Computed values

formula & system & method & remark & binding energy of the W 4f7/2 photoemission line (zero at the Fermi level, calibrated using one measured line) [eV] & ΔE$_B$(W 4f7/2) relative to the substrate line [eV] \\
\hline
bare W(110) & surface W atom (bonded to 10 W, and to 2 C and Ru of the adsorbate; 0.1 Å above the adsorbate-free surface's top heavy atom) beside intact adsorbed Ru(EtCp)2, coverage 0.88 per nm² & RPBE ΔSCF on r2SCAN+rVV10 geometries & its lab check passed, but had no case like this; partly dissociated, with a bond stretched by over 18% & 31.40 & 0.01 \\